{"compound": "gaseous RhS", "system": "name: rhodium monosulfide", "method": "PBE0-D3(BJ)//ωB97X-D3(BJ)", "remark": "not checked against measurements", "vertical IP [eV]": 8.28, "IE_ad [eV]": 8.24, "vertical electron affinity [eV]": 1.65, "adiabatic electron affinity [eV]": 1.67, "vertical photodetachment energy of the anion [eV]": 1.69}
{"compound": "gaseous SiF4(py)", "system": "name: tetrafluoro(pyridine)silicon", "method": "PBE0-D3(BJ)//ωB97X-D3(BJ)", "remark": "not checked against measurements", "vertical IP [eV]": 10.60, "adiabatic ionisation potential (AIP) for forming the cation as weakly bound fragments [eV]": 9.21, "vertical electron affinity [eV]": 0.38, "adiabatic electron affinity [eV]": 1.06, "vertical photodetachment energy of the anion [eV]": 1.83}
{"compound": "gaseous ReCl", "system": "name: rhenium monochloride", "method": "ωB97M-V//ωB97X-D3(BJ)", "remark": "not checked against measurements; includes a large, rough spin-orbit shift; a ground state's spin is unsure", "vertical IP [eV]": 8.15, "IE_ad [eV]": 8.14, "vertical electron affinity [eV]": 1.26, "adiabatic electron affinity [eV]": 1.55}
{"compound": "gaseous HfH3", "system": "name: hafnium trihydride", "method": "ωB97M-V//ωB97X-D3(BJ)", "remark": "not checked against measurements", "vertical IP [eV]": 7.70, "IE_ad [eV]": 7.31}
{"compound": "gaseous BCl2(NEt2)", "system": "name: dichloro(diethylamino)borane", "method": "B2GP-PLYP-D3(BJ)//ωB97X-D3(BJ)", "vertical IP [eV]": 9.32}
{"compound": "gaseous Se(iPr)2", "system": "name: diisopropylselenium", "method": "r2SCAN-D4//ωB97X-D3(BJ)", "remark": "this method's mean absolute error is over its lab check's limit", "vertical IP [eV]": 7.82}
{"compound": "gaseous Si(NMe2)3(OH)", "system": "name: tris(dimethylamino)(hydroxy)silane", "method": "ωB97M-V//ωB97X-D3(BJ)", "remark": "not checked against measurements", "vertical IP [eV]": 8.01, "IE_ad [eV]": 7.33}
{"compound": "gaseous AlH2Et", "system": "name: ethyldihydridoaluminium", "method": "PBE0-D3(BJ)//ωB97X-D3(BJ)", "vertical IP [eV]": 9.65, "IE_ad [eV]": 8.75}
{"compound": "gaseous BCl2(OH)", "system": "name: dichloro(hydroxy)borane", "method": "r2SCAN-D4//ωB97X-D3(BJ)", "remark": "not checked against measurements", "vertical IP [eV]": 11.27, "IE_ad [eV]": 10.95}
{"compound": "gaseous NbS", "system": "name: niobium monosulfide", "method": "ωB97M-V//ωB97X-D3(BJ)", "remark": "not checked against measurements", "vertical IP [eV]": 7.15, "IE_ad [eV]": 7.13}
{"compound": "gaseous BCl2(NEtMe)", "system": "name: dichloro(ethylmethylamino)borane", "method": "r2SCAN-D4//ωB97X-D3(BJ)", "remark": "this method's mean absolute error is over its lab check's limit", "vertical IP [eV]": 9.09}
{"compound": "gaseous CoMe(CO)4", "system": "name: tetracarbonyl(methyl)cobalt", "method": "B2GP-PLYP-D3(BJ)//ωB97X-D3(BJ)", "remark": "not checked against measurements; the double hybrid and the other functionals disagree; spin-contaminated", "vertical IP [eV]": 9.65, "IE_ad [eV]": 9.15, "AEA (anion rearranges) [eV]": -0.50}
{"compound": "gaseous CH2OMe", "system": "name: methoxymethyl radical", "method": "r2SCAN-D4//ωB97X-D3(BJ)", "remark": "not checked against measurements", "vertical IP [eV]": 7.79, "AEA (anion rearranges) [eV]": 1.72, "vertical detachment energy (VDE) of the structurally rearranged anion [eV]": 1.65}
{"compound": "gaseous MnO3Cl", "system": "name: chlorotrioxomanganese", "method": "PBE0-D3(BJ)//ωB97X-D3(BJ)", "remark": "not checked against measurements; the double hybrid and the other functionals disagree", "vertical IP [eV]": 12.03, "adiabatic ionization energy (rearranged cation) [eV]": 10.59, "vertical electron affinity [eV]": 3.64, "adiabatic electron affinity [eV]": 3.94}
{"compound": "gaseous AsH2(NH2)", "system": "name: aminoarsine", "method": "CCSD(T)//ωB97X-D3(BJ)", "remark": "not checked against measurements", "vertical IP [eV]": 9.99, "IE_ad [eV]": 8.72}
{"compound": "gaseous AlMe2(NEtMe)", "system": "name: (ethylmethylamido)dimethylaluminium", "method": "B2GP-PLYP-D3(BJ)//ωB97X-D3(BJ)", "vertical IP [eV]": 8.07}
{"compound": "gaseous MoCl", "system": "name: molybdenum monochloride", "method": "ωB97M-V//ωB97X-D3(BJ)", "remark": "not checked against measurements", "vertical IP [eV]": 8.03, "IE_ad [eV]": 7.99, "vertical electron affinity [eV]": 0.92}
{"compound": "gaseous InH3(NHMe2)", "system": "name: (dimethylamine)trihydridoindium", "method": "r2SCAN-D4//ωB97X-D3(BJ)", "remark": "not checked against measurements", "vertical IP [eV]": 9.20, "adiabatic ionisation potential (AIP) for forming the cation as weakly bound fragments [eV]": 7.36}
{"compound": "gaseous SnH2(py)", "system": "name: dihydrido(pyridine)tin", "method": "r2SCAN-D4//ωB97X-D3(BJ)", "remark": "not checked against measurements", "vertical IP [eV]": 7.27, "IE_ad [eV]": 6.75, "vertical electron affinity [eV]": 0.36, "adiabatic electron affinity [eV]": 0.75, "vertical photodetachment energy of the anion [eV]": 0.95}
{"compound": "gaseous IrF3Cl", "system": "name: chlorotrifluoroiridium", "method": "CCSD(T)//ωB97X-D3(BJ)", "remark": "not checked against measurements", "vertical IP [eV]": 11.91, "vertical electron affinity [eV]": 4.20, "adiabatic electron affinity [eV]": 4.45, "vertical photodetachment energy of the anion [eV]": 4.68}
{"compound": "gaseous Ti(OMe)4(OH2)", "system": "name: aquatetramethoxotitanium", "method": "B2GP-PLYP-D3(BJ)//ωB97X-D3(BJ)", "remark": "not checked against measurements", "vertical IP [eV]": 9.44, "IE_ad [eV]": 8.36, "adiabatic electron affinity (anion is a weakly bound complex of fragments) [eV]": 0.37, "VDE of the anionic complex of weakly interacting fragments [eV]": 1.38}
{"compound": "gaseous Ru(NH2)3", "system": "name: triamidoruthenium", "method": "ωB97M-V//ωB97X-D3(BJ)", "remark": "not checked against measurements", "vertical IP [eV]": 8.01, "vertical electron affinity [eV]": 0.55, "adiabatic electron affinity [eV]": 0.65, "vertical photodetachment energy of the anion [eV]": 0.57}
{"compound": "gaseous GeMeF", "system": "name: fluoro(methyl)germanium", "method": "PBE0-D3(BJ)//ωB97X-D3(BJ)", "remark": "not checked against measurements", "vertical IP [eV]": 9.20, "IE_ad [eV]": 8.92, "vertical electron affinity [eV]": 0.57, "adiabatic electron affinity [eV]": 0.70, "vertical photodetachment energy of the anion [eV]": 0.80}
{"compound": "gaseous Ge(NMe2)2", "system": "name: bis(dimethylamido)germanium", "method": "PBE0-D3(BJ)//ωB97X-D3(BJ)", "remark": "not checked against measurements", "vertical IP [eV]": 7.41, "IE_ad [eV]": 7.21, "adiabatic electron affinity [eV]": 0.12, "vertical photodetachment energy of the anion [eV]": 0.49}
{"compound": "gaseous Sn(NEtMe)4", "system": "name: tetrakis(ethylmethylamido)tin", "method": "B2GP-PLYP-D3(BJ)//ωB97X-D3(BJ)", "remark": "not checked against measurements", "vertical IP [eV]": 7.45, "IE_ad [eV]": 6.84, "adiabatic electron affinity [eV]": 0.29, "vertical photodetachment energy of the anion [eV]": 1.62}
{"compound": "gaseous Mg(EtCp)", "system": "name: (ethylcyclopentadienyl)magnesium", "method": "PBE0-D3(BJ)//ωB97X-D3(BJ)", "remark": "not checked against measurements", "vertical IP [eV]": 6.68, "IE_ad [eV]": 6.44, "vertical electron affinity [eV]": 0.68, "adiabatic electron affinity [eV]": 0.96, "vertical photodetachment energy of the anion [eV]": 1.24}
{"compound": "gaseous SnF4(AsH3)", "system": "name: (arsine)tetrafluorotin", "method": "r2SCAN-D4//ωB97X-D3(BJ)", "remark": "not checked against measurements", "vertical IP [eV]": 11.34, "adiabatic ionisation potential (AIP) for forming the cation as weakly bound fragments [eV]": 9.77, "vertical electron affinity [eV]": 0.91, "adiabatic electron affinity (anion is a weakly bound complex of fragments) [eV]": 2.25, "VDE of the anionic complex of weakly interacting fragments [eV]": 4.01}
{"compound": "gaseous Fe(C6H6)", "system": "name: (benzene)iron", "method": "ωB97M-V//ωB97X-D3(BJ)", "remark": "not checked against measurements; spin-contaminated", "vertical IP [eV]": 5.91, "vertical electron affinity [eV]": 0.15}
{"compound": "gaseous B(CF3)Cl2", "system": "name: dichloro(trifluoromethyl)borane", "method": "r2SCAN-D4//ωB97X-D3(BJ)", "remark": "this method's mean absolute error is over its lab check's limit", "vertical IP [eV]": 11.53}
{"compound": "gaseous Sn(O)H", "system": "name: hydridooxotin", "method": "r2SCAN-D4//ωB97X-D3(BJ)", "remark": "not checked against measurements", "vertical IP [eV]": 9.55, "adiabatic ionization energy (rearranged cation) [eV]": 5.02, "vertical electron affinity [eV]": 2.08, "adiabatic electron affinity [eV]": 2.19, "vertical photodetachment energy of the anion [eV]": 2.19}
{"compound": "gaseous GeCl3I", "system": "name: trichloroiodogermane", "method": "CCSD(T)//ωB97X-D3(BJ)", "vertical IP [eV]": 10.31}
{"compound": "gaseous Mo(NtBu)2(NH2)", "system": "name: amidobis(tert-butylimido)molybdenum", "method": "ωB97M-V//ωB97X-D3(BJ)", "remark": "not checked against measurements", "vertical IP [eV]": 7.14, "IE_ad [eV]": 6.72, "vertical electron affinity [eV]": 0.98, "adiabatic electron affinity [eV]": 1.23, "vertical photodetachment energy of the anion [eV]": 1.22}